Relaxed structures from a DFT study of W on Si's site near the interface of pseudomorphic Si0.75Ge0.25 on Si(001)

They can include metastable forms and reference structures, such as a clean host or a free molecule. Learned potentials proposed many of the starting structures, and made any amorphous part.

A periodic cell (Ge30Si209W, charge -4), relaxed in r2SCAN:
240
Lattice="12.174 0 0 0 12.174 0 0 0 32.9198" pbc="T T T"
Si 7.908 0.599 0.691
Si 11.554 1.853 0.697
Si 3.03 3.032 0.717
Si 6.671 4.288 0.693
Ge 10.334 5.471 0.723
Si 1.82 6.682 0.715
Si 5.463 7.926 0.712
Ge 9.114 9.134 0.718
Ge 0.622 10.306 0.697
Si 4.26 11.567 0.722
Ge 12.172 0.022 2.096
Si 3.644 1.214 2.091
Ge 7.298 2.442 2.088
Si 10.952 3.626 2.117
Si 2.39 4.847 2.072
Si 6.092 6.106 2.062
Si 9.734 7.306 2.128
Si 1.214 8.473 2.119
Si 4.842 9.737 2.095
Si 8.458 10.976 2.094
Ge 4.234 5.495 3.447
Si 7.895 6.708 3.447
Si 1.846 0.61 3.479
Si 5.456 1.798 3.468
Si 9.146 3.022 3.492
Si 0.583 4.274 3.471
Si 11.56 7.89 3.489
Si 3.023 9.131 3.474
Si 6.657 10.349 3.47
Ge 10.289 11.564 3.507
Si 6.072 0.002 4.846
Si 7.275 8.511 4.803
Si 10.944 9.703 4.842
Si 2.445 10.966 4.829
Si 9.697 1.23 4.912
Ge 1.18 2.432 4.886
Ge 4.85 3.621 4.888
Ge 8.51 4.873 4.867
Si 12.149 6.071 4.872
Si 3.592 7.315 4.853
Si 7.869 0.618 6.249
Si 1.798 6.679 6.232
Ge 5.462 7.876 6.222
Ge 9.108 9.072 6.228
Ge 0.592 10.367 6.226
Si 4.243 11.608 6.2
Si 11.499 1.831 6.297
Si 3.008 3.043 6.293
Si 6.686 4.246 6.28
Si 10.352 5.463 6.278
Si 3.632 1.209 7.619
Si 7.29 2.427 7.63
Si 2.404 4.872 7.631
Si 6.056 6.041 7.646
Si 1.173 8.498 7.583
Ge 4.865 9.786 7.607
Si 12.147 0.024 7.653
Si 10.908 3.652 7.677
Si 9.683 7.241 7.652
Ge 8.499 10.949 7.662
Si 1.81 0.627 8.997
Si 5.461 1.826 8.965
Si 0.586 4.263 9.009
Si 4.232 5.433 9.002
Si 7.868 6.633 9.021
Ge 11.528 7.913 9.014
Ge 2.973 9.156 8.979
Si 10.351 11.578 9.041
Si 9.067 3.048 9.056
Si 6.67 10.304 9.064
Ge 6.097 0.016 10.389
Si 9.712 1.218 10.392
Si 1.238 2.45 10.366
Si 4.856 3.603 10.358
Si 12.168 6.068 10.394
Ge 3.616 7.293 10.377
Si 10.917 9.759 10.422
Si 2.354 10.981 10.378
Si 8.374 4.843 10.451
Ge 7.216 8.427 10.475
Si 3.041 3.064 11.741
Ge 10.292 5.479 11.743
Si 7.931 0.636 11.803
Ge 11.586 1.804 11.761
Si 1.801 6.652 11.774
Si 9.089 9.16 11.784
Si 0.585 10.325 11.776
Ge 4.2 11.57 11.772
Si 6.522 4.305 11.869
Si 5.379 7.729 11.915
Si 3.633 1.259 13.14
Si 7.326 2.48 13.121
Si 2.804 4.984 13.094
Si 9.685 7.332 13.118
Si 1.237 8.504 13.119
Ge 11.073 3.696 13.21
Ge 4.848 9.687 13.172
Si 8.505 10.973 13.164
Si 0.019 12.132 13.164
Si 5.305 5.804 13.394
Si 1.852 0.578 14.513
Ge 5.487 1.886 14.543
Si 9.135 3.089 14.519
Si 0.887 4.338 14.461
Si 7.958 6.716 14.546
Ge 11.548 7.92 14.518
Si 6.695 10.354 14.545
Si 10.355 11.546 14.511
Si 3.027 9.058 14.569
W 6.017 6.076 15.77
Si 3.752 7.225 15.831
Si 6.081 0 15.899
Ge 9.738 1.227 15.887
Ge 1.287 2.457 15.888
Si 4.915 3.801 15.856
Si 8.526 4.868 15.893
Ge 0.075 6.05 15.918
Si 7.292 8.543 15.895
Si 10.941 9.76 15.917
Si 2.444 10.924 15.882
Si 3.156 3.095 17.242
Si 1.946 6.715 17.249
Si 7.894 0.597 17.28
Si 11.592 1.851 17.27
Si 6.699 4.183 17.311
Si 10.348 5.452 17.264
Si 5.42 7.993 17.292
Si 9.118 9.127 17.267
Si 0.619 10.356 17.257
Si 4.263 11.56 17.256
Si 0.028 0.015 18.619
Si 3.685 1.242 18.601
Si 10.977 3.656 18.644
Si 2.459 4.874 18.618
Si 6.081 6.088 18.625
Si 9.772 7.301 18.606
Si 1.261 8.52 18.602
Si 8.543 10.957 18.637
Si 7.359 2.423 18.674
Si 4.902 9.78 18.675
Si 7.933 6.7 19.949
Si 1.861 0.626 19.974
Si 5.498 1.83 19.994
Si 9.177 3.036 20.023
Si 0.64 4.269 19.982
Si 4.272 5.48 19.977
Si 11.6 7.914 19.964
Si 3.059 9.14 19.996
Si 6.733 10.37 20.021
Si 10.377 11.577 19.985
Si 1.241 2.441 21.348
Si 4.883 3.66 21.348
Si 8.535 4.882 21.339
Si 0.021 6.093 21.343
Si 3.669 7.305 21.346
Si 7.328 8.514 21.342
Si 10.981 9.737 21.336
Si 2.452 10.971 21.348
Si 6.113 0.018 21.37
Si 9.776 1.211 21.376
Si 7.939 0.619 22.728
Si 11.599 1.828 22.725
Si 3.063 3.047 22.713
Si 6.713 4.266 22.706
Si 10.364 5.487 22.705
Si 1.843 6.701 22.711
Si 5.497 7.913 22.705
Si 9.152 9.131 22.705
Si 0.625 10.354 22.708
Si 4.279 11.572 22.715
Si 3.664 1.22 24.078
Si 7.322 2.446 24.079
Si 10.972 3.659 24.073
Si 2.447 4.872 24.073
Si 6.1 6.088 24.072
Si 9.757 7.307 24.074
Si 1.23 8.525 24.073
Si 4.885 9.739 24.07
Si 8.539 10.954 24.076
Si 0.02 12.173 24.084
Si 1.842 0.61 25.446
Si 5.492 1.83 25.437
Si 9.147 3.05 25.441
Si 0.621 4.268 25.439
Si 4.273 5.48 25.435
Si 7.927 6.698 25.435
Si 11.579 7.917 25.439
Si 3.057 9.135 25.435
Si 6.709 10.348 25.436
Si 10.362 11.569 25.442
Si 6.095 0 26.799
Si 9.748 1.22 26.803
Si 1.224 2.439 26.801
Si 4.876 3.652 26.799
Si 8.529 4.871 26.802
Si 0.008 6.09 26.803
Si 3.659 7.306 26.796
Si 7.314 8.521 26.8
Si 10.966 9.741 26.803
Si 2.446 10.956 26.803
Si 7.917 0.611 28.163
Si 11.573 1.832 28.166
Si 3.051 3.048 28.163
Si 6.699 4.26 28.164
Si 10.353 5.478 28.164
Si 1.834 6.701 28.163
Si 5.485 7.911 28.159
Si 9.137 9.134 28.165
Si 0.618 10.351 28.164
Si 4.268 11.568 28.167
Si 0.006 0.003 29.527
Si 3.653 1.221 29.531
Si 7.299 2.431 29.529
Si 10.957 3.653 29.535
Si 2.437 4.873 29.527
Si 6.08 6.082 29.525
Si 9.735 7.301 29.524
Si 1.222 8.524 29.53
Si 4.873 9.735 29.522
Si 8.522 10.959 29.529
Si 1.828 0.611 30.895
Si 5.473 1.829 30.902
Si 9.123 3.041 30.892
Si 0.614 4.264 30.893
Si 4.255 5.481 30.9
Si 7.902 6.697 30.883
Si 11.563 7.907 30.881
Si 3.052 9.127 30.892
Si 6.692 10.351 30.888
Si 10.351 11.575 30.886
Si 8.488 4.865 32.24
Si 0.012 6.092 32.248
Si 7.269 8.514 32.243
Si 10.948 9.734 32.221
Si 2.467 10.96 32.243
Si 9.736 1.217 32.26
Si 1.213 2.436 32.257
Si 4.849 3.651 32.267
Si 3.643 7.302 32.27
Si 6.079 12.17 32.261

A periodic cell (Ge30Si209W, charge -4), relaxed in r2SCAN:
240
Lattice="12.174 0 0 0 12.174 0 0 0 32.9198" pbc="T T T"
Si 7.913 0.601 0.695
Si 11.56 1.862 0.7
Si 3.034 3.038 0.718
Si 6.675 4.291 0.697
Ge 10.341 5.483 0.72
Si 1.825 6.689 0.719
Si 5.465 7.93 0.716
Ge 9.117 9.14 0.722
Ge 0.623 10.312 0.699
Si 4.263 11.571 0.724
Ge 0.006 0.031 2.097
Si 3.651 1.222 2.089
Ge 7.305 2.448 2.092
Si 10.969 3.644 2.114
Si 2.402 4.855 2.071
Si 6.099 6.113 2.066
Si 9.744 7.316 2.134
Si 1.225 8.484 2.122
Si 4.847 9.745 2.097
Si 8.466 10.983 2.102
Si 7.901 6.723 3.45
Si 1.854 0.622 3.477
Si 5.459 1.81 3.47
Si 9.161 3.046 3.481
Si 0.599 4.287 3.474
Ge 4.24 5.509 3.451
Si 11.574 7.904 3.492
Si 3.03 9.148 3.482
Si 6.658 10.366 3.473
Ge 10.3 11.579 3.512
Si 7.278 8.53 4.802
Si 10.968 9.72 4.845
Si 2.455 10.99 4.838
Si 6.075 0.018 4.853
Si 9.716 1.264 4.898
Ge 1.2 2.445 4.885
Ge 4.859 3.636 4.891
Ge 8.524 4.889 4.864
Si 0.002 6.09 4.875
Si 3.601 7.331 4.859
Si 7.881 0.673 6.223
Ge 5.466 7.899 6.23
Ge 9.118 9.102 6.208
Ge 0.614 10.387 6.246
Si 4.246 11.634 6.22
Si 11.521 1.843 6.292
Si 3.02 3.063 6.302
Si 6.697 4.271 6.277
Si 10.374 5.479 6.264
Si 1.816 6.701 6.253
Si 3.648 1.243 7.643
Si 7.295 2.462 7.638
Si 2.421 4.888 7.645
Si 6.066 6.064 7.646
Si 9.7 7.268 7.617
Si 1.207 8.521 7.614
Ge 4.866 9.805 7.622
Ge 8.536 11.015 7.608
Si 12.163 0.048 7.672
Si 10.941 3.668 7.662
Si 1.823 0.662 9.018
Si 5.469 1.885 9.002
Si 9.104 3.064 9.029
Si 0.601 4.281 9.018
Si 4.258 5.433 9.016
Si 7.897 6.663 8.987
Ge 11.521 7.957 8.997
Ge 2.999 9.172 9.049
Si 6.708 10.409 8.989
Si 10.353 11.605 9.046
Ge 7.322 8.558 10.336
Ge 6.113 0.058 10.389
Si 9.708 1.241 10.398
Si 1.256 2.487 10.395
Si 4.859 3.654 10.423
Si 8.45 4.87 10.396
Si 12.16 6.114 10.36
Ge 3.668 7.261 10.405
Si 10.93 9.789 10.425
Si 2.373 11.025 10.403
Ge 10.31 5.518 11.749
Si 7.923 0.666 11.829
Ge 11.586 1.81 11.763
Si 3.024 3.131 11.81
Si 6.639 4.34 11.814
Si 1.748 6.609 11.775
Si 5.58 7.881 11.79
Si 9.123 9.171 11.801
Si 0.603 10.341 11.77
Ge 4.226 11.619 11.789
Si 7.279 2.513 13.15
Si 1.225 8.519 13.123
Si 3.619 1.302 13.164
Ge 10.964 3.669 13.197
Si 2.516 4.946 13.22
Si 5.96 6.104 13.246
Si 9.667 7.33 13.158
Ge 4.925 9.747 13.18
Si 8.519 10.99 13.17
Si 0.016 12.133 13.166
W 3.668 7.194 13.326
Si 1.845 0.568 14.515
Si 9.079 3.1 14.543
Si 0.691 4.266 14.496
Si 7.847 6.712 14.509
Ge 11.556 7.907 14.507
Si 3.002 9.144 14.523
Si 10.36 11.556 14.521
Ge 5.4 2.066 14.589
Si 6.723 10.407 14.584
Si 3.933 6.504 15.688
Si 6.055 0.09 15.905
Ge 9.718 1.233 15.904
Ge 1.248 2.422 15.923
Si 8.492 4.914 15.92
Ge 0.047 6.041 15.936
Si 7.298 8.525 15.909
Si 10.952 9.747 15.907
Si 2.45 10.93 15.919
Si 4.758 4.045 15.995
Si 2.005 6.593 17.192
Si 5.447 7.755 17.158
Si 7.88 0.595 17.297
Si 11.572 1.809 17.307
Si 3.096 3.047 17.324
Si 6.694 4.272 17.31
Si 10.337 5.448 17.282
Si 9.133 9.111 17.262
Si 0.621 10.309 17.267
Si 4.282 11.533 17.271
Si 4.873 9.627 18.543
Si 3.672 1.183 18.638
Si 7.308 2.428 18.645
Si 9.76 7.287 18.632
Si 1.302 8.439 18.553
Si 8.518 10.928 18.629
Si 0.008 12.138 18.636
Si 10.955 3.634 18.657
Si 2.425 4.832 18.687
Si 6.138 6.09 18.674
Si 11.626 7.879 19.945
Si 1.837 0.585 19.993
Si 5.489 1.802 20.005
Si 9.134 3.019 20.012
Si 0.603 4.237 20.029
Si 4.284 5.457 20.002
Si 7.952 6.687 20.025
Si 3.067 9.101 19.964
Si 6.681 10.284 19.951
Si 10.351 11.535 19.992
Si 10.986 9.7 21.329
Si 2.451 10.924 21.339
Si 6.094 12.124 21.331
Si 9.748 1.186 21.36
Si 1.221 2.403 21.367
Si 4.882 3.632 21.366
Si 8.54 4.848 21.374
Si 0.006 6.075 21.365
Si 3.667 7.286 21.353
Si 7.321 8.508 21.365
Si 7.915 0.571 22.706
Si 11.571 1.798 22.727
Si 3.051 3.024 22.721
Si 6.708 4.24 22.727
Si 10.361 5.463 22.732
Si 1.839 6.682 22.717
Si 5.49 7.895 22.719
Si 9.157 9.113 22.71
Si 0.623 10.325 22.706
Si 4.271 11.54 22.707
Si 3.662 1.193 24.075
Si 7.313 2.403 24.075
Si 10.969 3.632 24.086
Si 2.441 4.853 24.079
Si 6.095 6.069 24.084
Si 9.745 7.289 24.086
Si 1.225 8.505 24.08
Si 4.879 9.721 24.078
Si 8.54 10.934 24.08
Si 0.009 12.146 24.081
Si 1.835 0.593 25.44
Si 5.486 1.807 25.44
Si 9.136 3.022 25.44
Si 0.618 4.248 25.447
Si 4.267 5.464 25.443
Si 7.919 6.682 25.448
Si 11.572 7.901 25.445
Si 3.051 9.119 25.442
Si 6.707 10.331 25.44
Si 10.358 11.55 25.449
Si 9.747 1.203 26.808
Si 1.226 2.42 26.806
Si 4.875 3.635 26.801
Si 8.524 4.848 26.801
Si 0.003 6.073 26.807
Si 3.655 7.291 26.803
Si 7.31 8.507 26.807
Si 10.962 9.724 26.809
Si 2.441 10.945 26.806
Si 6.094 12.156 26.803
Si 7.916 0.598 28.166
Si 11.572 1.822 28.17
Si 3.05 3.035 28.168
Si 6.696 4.247 28.167
Si 10.347 5.463 28.165
Si 1.829 6.691 28.168
Si 5.481 7.901 28.165
Si 9.134 9.123 28.171
Si 0.614 10.342 28.168
Si 4.265 11.558 28.169
Si 3.656 1.212 29.534
Si 7.301 2.422 29.534
Si 10.958 3.646 29.54
Si 2.438 4.865 29.528
Si 6.08 6.074 29.529
Si 9.734 7.29 29.528
Si 1.222 8.518 29.532
Si 4.872 9.727 29.526
Si 8.523 10.952 29.536
Si 0.006 12.169 29.531
Si 1.828 0.608 30.897
Si 5.476 1.825 30.905
Si 9.124 3.038 30.897
Si 0.614 4.263 30.895
Si 4.256 5.477 30.901
Si 7.902 6.693 30.889
Si 11.562 7.905 30.881
Si 3.051 9.124 30.895
Si 6.691 10.347 30.893
Si 10.351 11.573 30.892
Si 8.492 4.864 32.243
Si 0.018 6.097 32.249
Si 7.272 8.512 32.248
Si 10.95 9.732 32.223
Si 2.469 10.96 32.246
Si 9.741 1.218 32.265
Si 1.217 2.437 32.259
Si 4.855 3.651 32.269
Si 3.646 7.302 32.273
Si 6.084 12.168 32.265

A periodic cell (Ge30Si209W, charge -4), relaxed in r2SCAN:
240
Lattice="12.174 0 0 0 12.174 0 0 0 32.9198" pbc="T T T"
Si 7.915 0.595 0.686
Si 11.563 1.853 0.69
Si 3.037 3.029 0.71
Si 6.678 4.284 0.689
Ge 10.342 5.472 0.712
Si 1.828 6.681 0.71
Si 5.469 7.922 0.708
Ge 9.12 9.131 0.712
Ge 0.628 10.304 0.69
Si 4.267 11.562 0.715
Ge 0.012 0.023 2.087
Si 3.659 1.212 2.08
Ge 7.309 2.441 2.082
Si 10.97 3.631 2.104
Si 2.406 4.847 2.062
Si 6.104 6.104 2.056
Si 9.746 7.305 2.121
Si 1.229 8.474 2.111
Si 4.853 9.735 2.087
Si 8.47 10.974 2.088
Ge 4.247 5.493 3.44
Si 7.907 6.708 3.438
Si 1.865 0.605 3.465
Si 5.468 1.796 3.461
Si 9.165 3.03 3.474
Si 0.603 4.272 3.46
Si 11.577 7.888 3.475
Si 3.038 9.131 3.468
Si 6.668 10.35 3.459
Ge 10.305 11.564 3.497
Si 6.086 0.001 4.838
Si 3.61 7.315 4.845
Si 7.289 8.515 4.788
Si 10.969 9.702 4.824
Si 2.465 10.969 4.823
Si 9.723 1.244 4.887
Ge 1.214 2.43 4.867
Ge 4.869 3.622 4.881
Ge 8.53 4.876 4.854
Si 0.003 6.073 4.856
Si 7.89 0.643 6.215
Si 1.821 6.677 6.229
Ge 5.479 7.881 6.211
Ge 9.128 9.08 6.198
Ge 0.617 10.356 6.217
Si 4.26 11.612 6.202
Si 11.539 1.819 6.266
Si 3.031 3.044 6.29
Si 6.707 4.251 6.268
Si 10.381 5.461 6.253
Si -0.001 0.014 7.635
Si 3.658 1.217 7.623
Si 7.305 2.435 7.621
Si 10.968 3.643 7.632
Si 2.43 4.872 7.629
Si 6.078 6.049 7.632
Si 9.712 7.249 7.612
Si 1.208 8.493 7.585
Ge 4.879 9.784 7.604
Ge 8.542 10.983 7.607
Si 1.828 0.612 8.981
Si 5.476 1.857 8.984
Si 9.138 3.023 8.985
Si 0.614 4.26 9.004
Si 4.261 5.44 8.995
Si 7.904 6.646 8.979
Ge 11.542 7.914 8.99
Ge 3.006 9.131 9.006
Si 6.717 10.366 8.992
Si 10.378 11.571 9.023
Si 1.255 2.432 10.345
Si 8.497 4.826 10.342
Ge 6.114 0.027 10.379
Si 9.733 1.208 10.368
Si 4.865 3.642 10.388
Si 0.02 6.085 10.37
Ge 3.662 7.261 10.416
Ge 7.315 8.518 10.362
Si 10.955 9.757 10.411
Si 2.383 10.978 10.376
Ge 11.591 1.8 11.746
Si 3.03 3.045 11.749
Si 6.703 4.249 11.738
Ge 10.323 5.503 11.733
Si 7.951 0.626 11.79
Si 1.797 6.666 11.78
Si 5.517 7.87 11.786
Si 9.141 9.149 11.778
Si 0.613 10.334 11.772
Ge 4.222 11.575 11.774
Si 3.611 1.244 13.146
Si 7.303 2.443 13.125
Si 2.434 4.857 13.13
Si 6.131 6.061 13.131
Si 1.266 8.522 13.122
Si 8.531 10.961 13.149
Ge 10.935 3.653 13.187
Si 9.723 7.335 13.151
Ge 4.886 9.701 13.179
Si 0.014 12.134 13.159
Si 1.826 0.591 14.517
Ge 5.472 1.809 14.536
Si 9.07 3.06 14.533
Si 0.639 4.263 14.508
W 4.279 5.475 14.516
Si 7.929 6.691 14.519
Ge 11.583 7.948 14.504
Si 6.74 10.331 14.548
Si 10.356 11.55 14.513
Si 3.029 9.117 14.559
Ge 9.716 1.215 15.905
Ge 1.229 2.433 15.911
Si 4.874 3.667 15.932
Si 8.508 4.876 15.906
Ge 0.027 6.073 15.926
Si 3.658 7.304 15.913
Si 7.317 8.498 15.897
Si 10.953 9.765 15.918
Si 2.431 10.96 15.887
Si 6.094 12.122 15.91
Si 7.878 0.586 17.299
Si 11.562 1.826 17.302
Si 3.081 3.032 17.304
Si 6.703 4.254 17.285
Si 10.327 5.46 17.279
Si 1.864 6.713 17.309
Si 5.483 7.925 17.27
Si 9.128 9.122 17.266
Si 0.615 10.356 17.27
Si 4.256 11.548 17.267
Si 3.651 1.195 18.647
Si 7.317 2.434 18.649
Si 2.449 4.864 18.643
Si 6.089 6.089 18.626
Si 9.739 7.297 18.634
Si 1.209 8.526 18.648
Si 4.884 9.738 18.643
Si 8.519 10.94 18.645
Si 0.001 12.168 18.647
Si 10.954 3.651 18.653
Si 1.83 0.594 20.01
Si 5.483 1.82 19.999
Si 9.137 3.028 20.015
Si 0.62 4.261 19.998
Si 4.272 5.477 19.997
Si 7.908 6.695 19.993
Si 11.56 7.914 20.002
Si 3.048 9.131 19.997
Si 6.695 10.351 20.013
Si 10.348 11.556 20.004
Si 6.096 0.003 21.369
Si 9.748 1.206 21.373
Si 1.22 2.429 21.36
Si 4.874 3.649 21.358
Si 8.523 4.868 21.358
Si 0.001 6.084 21.359
Si 3.653 7.301 21.357
Si 7.305 8.517 21.363
Si 10.95 9.732 21.369
Si 2.435 10.945 21.37
Si 7.919 0.607 22.733
Si 11.574 1.818 22.728
Si 3.047 3.041 22.719
Si 6.699 4.257 22.721
Si 10.349 5.475 22.721
Si 1.827 6.693 22.72
Si 5.477 7.91 22.721
Si 9.125 9.128 22.729
Si 0.608 10.338 22.727
Si 4.265 11.564 22.723
Si 3.654 1.215 24.082
Si 7.309 2.434 24.087
Si 10.959 3.648 24.084
Si 2.434 4.866 24.08
Si 6.087 6.082 24.081
Si 9.738 7.298 24.085
Si 1.215 8.514 24.087
Si 4.871 9.736 24.082
Si 8.522 10.953 24.092
Si 0.004 12.167 24.089
Si 1.829 0.607 25.446
Si 5.48 1.823 25.444
Si 9.134 3.041 25.448
Si 0.61 4.259 25.445
Si 4.261 5.474 25.441
Si 7.913 6.69 25.446
Si 11.563 7.907 25.449
Si 3.044 9.128 25.443
Si 6.694 10.343 25.448
Si 10.35 11.563 25.45
Si 9.74 1.215 26.809
Si 1.218 2.433 26.806
Si 4.869 3.648 26.804
Si 8.52 4.863 26.807
Si 12.172 6.081 26.808
Si 3.651 7.301 26.802
Si 7.306 8.516 26.806
Si 10.957 9.735 26.808
Si 2.436 10.954 26.805
Si 6.085 12.17 26.806
Si 7.91 0.605 28.166
Si 11.567 1.828 28.169
Si 3.045 3.043 28.166
Si 6.693 4.253 28.167
Si 10.345 5.47 28.168
Si 1.827 6.695 28.165
Si 5.478 7.905 28.163
Si 9.13 9.128 28.169
Si 0.611 10.347 28.165
Si 4.259 11.564 28.17
Si 0.003 0 29.527
Si 3.651 1.218 29.531
Si 7.298 2.427 29.531
Si 10.955 3.649 29.538
Si 2.436 4.87 29.526
Si 6.079 6.078 29.527
Si 9.733 7.296 29.526
Si 1.22 8.522 29.528
Si 4.871 9.732 29.522
Si 8.52 10.956 29.531
Si 1.827 0.607 30.892
Si 5.474 1.824 30.9
Si 9.123 3.036 30.892
Si 0.614 4.262 30.891
Si 4.256 5.477 30.897
Si 7.902 6.693 30.883
Si 11.563 7.905 30.878
Si 3.051 9.122 30.889
Si 6.691 10.346 30.887
Si 10.351 11.571 30.886
Si 8.492 4.862 32.236
Si 0.019 6.093 32.243
Si 7.274 8.511 32.24
Si 10.953 9.732 32.216
Si 2.471 10.958 32.239
Si 9.741 1.215 32.257
Si 1.219 2.435 32.252
Si 4.855 3.649 32.263
Si 3.648 7.301 32.267
Si 6.085 12.167 32.257
